{"compound": "single Mo adatom on the Ta(110) surface alloy with 25 at.% Co in the outermost layer", "method": "PBEsol", "remark": "the adatom is metastable, as it's lower once it enters or rearranges the surface; the added element's arrangement is assumed", "nearest-neighbour distance to Co at the preferred adsorption site [angstrom]": 2.26, "Δz from the clean surface's topmost atom, at the most stable binding site [angstrom]": 1.18, "Bader charge at the preferred adsorption site [e]": -0.37, "abs(ms) of the adatom from Hirshfeld partitioning, lowest-energy adsorption site [μB]": 0.00}
{"compound": "single Mo atom adsorbed on the Co(0001) surface at a biaxial tensile strain of 1.5%", "method": "RPBE", "remark": "functionals disagree on its spin", "distance to the closest Co atom at the transition state for the easiest surface hop [angstrom]": 2.20, "elevation above the unadsorbed surface's outermost atom at the activated state of the easiest hop [angstrom]": 1.65, "Bader charge at the transition state for the most favourable hop [e]": 0.34, "unsigned Hirshfeld spin moment of the adatom in the transition state for the easiest hop [μB]": 1.16}
{"compound": "single Si adatom on bare CoSi2(111), ending in a Si-Co-Si trilayer", "method": "r²SCAN+rVV10", "distance to the closest Co atom at the transition state for the easiest surface hop [angstrom]": 2.24, "elevation above the unadsorbed surface's outermost atom at the activated state of the easiest hop [angstrom]": 1.46, "Bader charge at the transition state for the most favourable hop [e]": 0.31, "unsigned Hirshfeld spin moment of the adatom in the transition state for the easiest hop [μB]": 0.00}
{"compound": "a single Cu adatom on one layer of pseudomorphic Co on Cu(111)", "method": "PBEsol", "remark": "the added element's arrangement is assumed", "distance to the closest Co atom at the transition state for the easiest surface hop [angstrom]": 2.29, "elevation above the unadsorbed surface's outermost atom at the activated state of the easiest hop [angstrom]": 1.77, "Bader charge at the transition state for the most favourable hop [e]": 0.02, "unsigned Hirshfeld spin moment of the adatom in the transition state for the easiest hop [μB]": 0.11}
{"compound": "single Mo adatom on the W(110) surface alloy with 25 at.% Co in the outermost layer", "method": "PBEsol", "remark": "the added element's arrangement is assumed", "nearest-neighbour distance to Co at the preferred adsorption site [angstrom]": 2.27, "Δz from the clean surface's topmost atom, at the most stable binding site [angstrom]": 1.48, "Bader charge at the preferred adsorption site [e]": 0.02, "abs(ms) of the adatom from Hirshfeld partitioning, lowest-energy adsorption site [μB]": 0.02}